First-principles data

compound & space group & system & theory & remark & ΔE$_{sub}$ [eV] \\
\hline
Hf$_2$Zr$_3$S$_{10}$ & - & Se$_{\mathrm{S}}$ (site 2 of 5) in a sheet, substitution level 1/20 & PET-OMat-S (machine-learned potential) & - & 0.33 \\
CsCl-type CuPd & - & Li$_{\mathrm{Cu}}$, substitution level 1/16 & GGA-PBEsol & - & -0.63 \\
WSiC$_2$ & R3m & N$_{\mathrm{C}}$ (4-fold site), substitution level 1/14 & GGA-PBE & - & -1.48 \\
Ge3Si3N8 & R3 & S substituting for N (next to 3 Si), 1 in 16 & MACE-MPA-0 (machine-learned potential) & - & 1.84 \\
Ge$_7$Si & R3 & In$_{\mathrm{Si}}$, substitution level 1/4 & AM05 & doubtful: it includes the strain energy of another functional's geometry & -0.08 \\
Mg3Ni3As4 & R3m & Li substituting for Mg, 1 in 9 & r²SCAN & doubtful: it includes the strain energy of another functional's geometry & -0.19 \\
Ga3AlP4 & Amm2 & S substituting for P (next to 4 Ga), 1 in 16 & vdW-DF-C09 & doubtful: it includes the strain energy of another functional's geometry & 0.24 \\
Zn$_3$S$_2$Se & Imm2 & Ga$_{\mathrm{Zn}}$ (next to 2 S and 2 Se), substitution level 1/15 & GGA-PBE & doubtful: it includes the strain energy of another functional's geometry & 1.41 \\